Relaxed structures from a DFT study of Al(CH3)2 adsorbed on Al/Co-terminated CoAl(110) precovered with 6.6 Cl per nm²

They can include metastable forms and reference structures, such as a clean host or a free molecule. Learned potentials proposed many of the starting structures, and made any amorphous part.

A slab (Al33C2Cl6Co32H6), relaxed in rev-vdW-DF2 with the first 32 atoms held:
79
Lattice="9.8332 0 0 -3.2777 9.2708 0 0 0 25" pbc="T T F"
Al 0 0 6
Co 2.458 0 6
Al 4.917 0 6
Co 7.375 0 6
Co -0.819 2.318 6
Al 1.639 2.318 6
Co 4.097 2.318 6
Al 6.555 2.318 6
Al -1.639 4.635 6
Co 0.819 4.635 6
Al 3.278 4.635 6
Co 5.736 4.635 6
Co -2.458 6.953 6
Al 0 6.953 6
Co 2.458 6.953 6
Al 4.917 6.953 6
Co 0.819 1.159 8.007
Al 3.278 1.159 8.007
Co 5.736 1.159 8.007
Al 8.194 1.159 8.007
Al 0 3.477 8.007
Co 2.458 3.477 8.007
Al 4.917 3.477 8.007
Co 7.375 3.477 8.007
Co -0.819 5.794 8.007
Al 1.639 5.794 8.007
Co 4.097 5.794 8.007
Al 6.555 5.794 8.007
Al -1.639 8.112 8.007
Co 0.819 8.112 8.007
Al 3.278 8.112 8.007
Co 5.736 8.112 8.007
Al 4.911 0.015 10.024
Co 7.356 0.013 10.003
Co -0.796 2.311 9.996
Al 1.644 2.316 10.021
Co 4.103 2.33 10.033
Al 6.545 2.308 10.014
Al 3.284 4.645 10.03
Co 5.735 4.638 9.994
Al 8.192 4.628 9.996
Al -0.004 6.94 9.998
Co 2.458 6.95 10.017
Al 4.909 6.956 9.966
Co 7.36 6.958 10.017
Co -0.806 9.257 10.028
Al 6.556 9.265 10.002
Co 0.812 4.641 10.053
Co 0.765 1.159 11.931
Co 7.373 3.411 11.913
Co -0.802 5.732 11.907
Co 4.194 5.854 11.926
Co 0.763 8.093 11.904
Co 5.698 8.059 11.892
Al 8.208 1.163 12.042
Co 2.531 3.425 11.952
Al 3.216 8.158 12.025
Al 3.276 1.132 12.11
Co 5.722 1.18 12.071
Al 4.944 3.535 12.137
Al 6.601 5.73 12.085
Al 1.694 5.754 12.143
Al -1.675 8.09 12.11
Al -0.011 3.459 12.176
Cl 4.584 7.25 13.773
Cl 1.623 0.431 13.966
Cl 1.569 3.795 14.001
Cl -1.834 6.094 13.985
Cl 1.265 7.199 13.953
Cl 5.829 0.845 14.331
Al 6.801 2.969 14.344
H 4.281 3.871 14.761
H 9.076 1.901 15.141
C 5.288 3.949 15.2
H 5.51 5.018 15.335
C 8.388 2.685 15.491
H -0.866 3.61 15.634
H 5.224 3.487 16.203
H 7.996 2.373 16.475

A slab (Al33C2Cl6Co32H6), relaxed in rev-vdW-DF2 with the first 32 atoms held:
79
Lattice="9.8332 0 0 -3.2777 9.2708 0 0 0 25" pbc="T T F"
Al 0 0 6
Co 2.458 0 6
Al 4.917 0 6
Co 7.375 0 6
Co -0.819 2.318 6
Al 1.639 2.318 6
Co 4.097 2.318 6
Al 6.555 2.318 6
Al -1.639 4.635 6
Co 0.819 4.635 6
Al 3.278 4.635 6
Co 5.736 4.635 6
Co -2.458 6.953 6
Al 0 6.953 6
Co 2.458 6.953 6
Al 4.917 6.953 6
Co 0.819 1.159 8.007
Al 3.278 1.159 8.007
Co 5.736 1.159 8.007
Al 8.194 1.159 8.007
Al 0 3.477 8.007
Co 2.458 3.477 8.007
Al 4.917 3.477 8.007
Co 7.375 3.477 8.007
Co -0.819 5.794 8.007
Al 1.639 5.794 8.007
Co 4.097 5.794 8.007
Al 6.555 5.794 8.007
Al -1.639 8.112 8.007
Co 0.819 8.112 8.007
Al 3.278 8.112 8.007
Co 5.736 8.112 8.007
Co 2.447 0.003 10.04
Al 9.827 0 10.044
Co -0.81 2.306 10.016
Co 4.092 2.315 10.037
Al 6.561 2.308 10.028
Al -1.615 4.625 10.02
Co 0.839 4.623 9.99
Al 3.298 4.628 10.014
Co 5.754 4.631 10.01
Al 0.004 6.947 9.978
Co -2.449 6.955 9.998
Co 2.462 6.963 9.973
Al 4.924 6.955 9.968
Al 1.622 9.268 10.02
Co 4.083 9.265 10.002
Al 1.646 2.311 10.06
Co -0.674 5.788 11.938
Co 4.213 5.822 11.892
Co 0.836 7.979 11.926
Co 5.747 7.971 11.944
Co 5.778 1.074 11.962
Co 7.49 3.397 11.963
Co 2.529 3.488 12.031
Al 6.678 5.726 12.039
Al 1.755 5.756 11.991
Co 0.834 1.135 12.075
Al 8.208 1.089 12.066
Al 3.288 1.151 12.12
Al 0.048 3.476 12.063
Al 4.971 3.486 12.065
Al -1.699 8.11 12.059
Al 3.237 8.104 12.063
Cl -0.413 7.19 13.814
Cl 4.553 7.198 13.826
Cl 6.505 4.092 13.938
Cl 4.709 1.098 14.007
Cl 2.642 3.881 14.317
Cl 0.711 0.938 14.387
H -0.694 4.25 15.04
Al 1.265 2.711 15.753
C -0.318 3.833 15.988
H -1.15 3.278 16.451
H -0.082 4.687 16.645
H 3.225 1.377 16.755
C 2.399 1.978 17.164
H 1.821 1.332 17.844
H 2.842 2.782 17.774

A slab (Al33C2Cl6Co32H6), relaxed in rev-vdW-DF2 with the first 32 atoms held:
79
Lattice="9.8332 0 0 -3.2777 9.2708 0 0 0 25" pbc="T T F"
Al 0 0 6
Co 2.458 0 6
Al 4.917 0 6
Co 7.375 0 6
Co -0.819 2.318 6
Al 1.639 2.318 6
Co 4.097 2.318 6
Al 6.555 2.318 6
Al -1.639 4.635 6
Co 0.819 4.635 6
Al 3.278 4.635 6
Co 5.736 4.635 6
Co -2.458 6.953 6
Al 0 6.953 6
Co 2.458 6.953 6
Al 4.917 6.953 6
Co 0.819 1.159 8.007
Al 3.278 1.159 8.007
Co 5.736 1.159 8.007
Al 8.194 1.159 8.007
Al 0 3.477 8.007
Co 2.458 3.477 8.007
Al 4.917 3.477 8.007
Co 7.375 3.477 8.007
Co -0.819 5.794 8.007
Al 1.639 5.794 8.007
Co 4.097 5.794 8.007
Al 6.555 5.794 8.007
Al -1.639 8.112 8.007
Co 0.819 8.112 8.007
Al 3.278 8.112 8.007
Co 5.736 8.112 8.007
Co 7.368 0.008 10.03
Co -0.811 2.301 10.008
Al 1.663 2.3 10.03
Co 4.114 2.315 10.013
Al 6.564 2.317 10.034
Al -1.628 4.628 9.963
Co 0.838 4.633 10.008
Al 3.289 4.638 10.019
Co 5.739 4.641 9.978
Al 0.004 6.945 10.034
Co 7.371 6.948 9.978
Co 2.448 6.957 10.03
Al 4.91 6.958 9.984
Co -0.812 9.256 10.013
Al 6.557 9.259 10.019
Al 4.913 0.003 10.057
Co 7.507 3.498 11.909
Co -0.796 5.663 11.909
Co 4.201 5.801 11.931
Co 5.764 8.013 11.932
Co 0.897 1.043 11.971
Al 0.115 3.395 12.016
Co 2.594 3.442 11.971
Al 4.998 3.495 12.047
Al 6.584 5.774 12.014
Al -1.631 8.03 12.049
Al 3.231 8.144 12.041
Al 3.309 1.136 12.077
Co 5.785 1.181 12.063
Al 8.23 1.164 12.095
Al 1.645 5.759 12.094
Co 0.813 8.059 12.061
Cl 7.854 4.877 13.825
Cl 4.486 7.256 13.813
Cl -0.175 1.386 13.986
Cl 1.923 4.345 13.987
Cl 6.005 1.383 14.36
Cl 0.698 7.783 14.358
H 2.561 1.693 15.062
Al 4.584 0.235 15.765
C 3.001 1.351 16.012
H 2.213 0.804 16.555
H 3.242 2.254 16.598
H 3.26 8.13 16.713
C 2.433 8.711 17.149
H 6.154 0.214 17.797
H 1.855 8.034 17.797

A slab (Al33C2Cl6Co32H6), relaxed in rev-vdW-DF2 with the first 32 atoms held:
79
Lattice="9.8332 0 0 -3.2777 9.2708 0 0 0 25" pbc="T T F"
Al 0 0 6
Co 2.458 0 6
Al 4.917 0 6
Co 7.375 0 6
Co -0.819 2.318 6
Al 1.639 2.318 6
Co 4.097 2.318 6
Al 6.555 2.318 6
Al -1.639 4.635 6
Co 0.819 4.635 6
Al 3.278 4.635 6
Co 5.736 4.635 6
Co -2.458 6.953 6
Al 0 6.953 6
Co 2.458 6.953 6
Al 4.917 6.953 6
Co 0.819 1.159 8.007
Al 3.278 1.159 8.007
Co 5.736 1.159 8.007
Al 8.194 1.159 8.007
Al 0 3.477 8.007
Co 2.458 3.477 8.007
Al 4.917 3.477 8.007
Co 7.375 3.477 8.007
Co -0.819 5.794 8.007
Al 1.639 5.794 8.007
Co 4.097 5.794 8.007
Al 6.555 5.794 8.007
Al -1.639 8.112 8.007
Co 0.819 8.112 8.007
Al 3.278 8.112 8.007
Co 5.736 8.112 8.007
Co 2.459 0.003 10.025
Al 4.913 0.011 10.007
Co -0.813 2.308 9.997
Al 1.651 2.317 10.042
Co 4.094 2.334 10.035
Al 6.558 2.319 9.962
Al -1.622 4.621 10.007
Co 0.846 4.63 10.031
Co 5.731 4.638 10.005
Co -2.449 6.934 10.006
Al 0.01 6.941 10.027
Al 4.908 6.938 9.984
Co 2.46 6.956 10.023
Al -3.27 9.256 9.987
Co 4.095 9.269 9.986
Al 3.28 4.645 10.072
Co 0.875 1.039 11.923
Co 5.855 1.19 11.904
Co 7.409 3.361 11.889
Co 5.808 7.98 11.862
Co 0.913 8.073 11.942
Al 8.268 1.077 12.04
Co -0.712 5.681 11.958
Al 3.266 8.175 12.039
Al 3.323 1.122 12.099
Al 0.018 3.41 12.067
Co 2.482 3.431 12.104
Al 4.912 3.534 12.06
Al 6.658 5.702 12.072
Al 1.707 5.791 12.147
Co 4.203 5.82 12.072
Al -1.589 8.037 12.084
Cl 6.205 2.513 13.777
Cl 4.676 7.457 13.801
Cl -0.246 1.288 13.97
Cl -1.746 6.133 13.977
Cl 0.253 8.942 13.975
Cl 2.485 2.919 14.353
Al 3.433 4.998 14.479
H 0.878 5.869 14.732
C 1.874 6.018 15.174
H 2.054 7.1 15.247
H 5.942 4.921 15.341
C 4.93 4.837 15.757
H 1.808 5.622 16.207
H 4.863 3.879 16.295
H 4.809 5.647 16.496

A slab (Al33C2Cl6Co32H6), relaxed in rev-vdW-DF2 with the first 32 atoms held:
79
Lattice="9.8332 0 0 -3.2777 9.2708 0 0 0 25" pbc="T T F"
Al 0 0 6
Co 2.458 0 6
Al 4.917 0 6
Co 7.375 0 6
Co -0.819 2.318 6
Al 1.639 2.318 6
Co 4.097 2.318 6
Al 6.555 2.318 6
Al -1.639 4.635 6
Co 0.819 4.635 6
Al 3.278 4.635 6
Co 5.736 4.635 6
Co -2.458 6.953 6
Al 0 6.953 6
Co 2.458 6.953 6
Al 4.917 6.953 6
Co 0.819 1.159 8.007
Al 3.278 1.159 8.007
Co 5.736 1.159 8.007
Al 8.194 1.159 8.007
Al 0 3.477 8.007
Co 2.458 3.477 8.007
Al 4.917 3.477 8.007
Co 7.375 3.477 8.007
Co -0.819 5.794 8.007
Al 1.639 5.794 8.007
Co 4.097 5.794 8.007
Al 6.555 5.794 8.007
Al -1.639 8.112 8.007
Co 0.819 8.112 8.007
Al 3.278 8.112 8.007
Co 5.736 8.112 8.007
Al 4.913 0.006 10.009
Co 7.351 0.016 10.03
Co -0.807 2.316 10.015
Al 1.645 2.313 9.997
Co 4.088 2.338 10.045
Co 0.807 4.649 10.005
Al 3.275 4.631 9.987
Co 5.758 4.61 10.038
Al 8.177 4.607 10
Co 2.475 6.938 10.032
Al 0.007 6.957 9.98
Al 4.912 6.955 9.988
Co 7.364 6.961 9.99
Co -0.803 9.257 10.044
Al 6.556 9.262 9.992
Al 6.566 2.333 10.051
Co 5.751 1.138 11.933
Co 0.774 1.154 11.9
Co 2.487 3.458 11.895
Co -0.862 5.773 11.863
Co 4.043 5.807 11.875
Co 0.771 8.108 11.902
Co 5.757 8.082 11.892
Al 0.053 3.481 12.05
Al 6.537 5.81 12.032
Al 8.196 1.153 12.069
Al 3.26 8.1 12.147
Al 3.259 1.159 12.164
Al 4.947 3.487 12.162
Co 7.464 3.483 12.176
Al 1.594 5.785 12.164
Al -1.639 8.063 12.155
Cl 1.466 0.366 13.982
Cl 4.755 1.512 14.017
Cl 1.598 3.789 14.03
Al -1.404 4.999 13.956
Cl 4.79 5.215 13.979
Cl 1.528 7.41 13.995
Cl 4.845 8.684 13.955
H 7.229 2.05 14.273
C 7.567 3.089 14.327
H 8.515 2.997 14.905
H 6.815 3.583 14.97
C -1.358 5.816 15.733
H -0.899 6.814 15.697
H 7.447 5.923 16.117
H -0.792 5.2 16.449
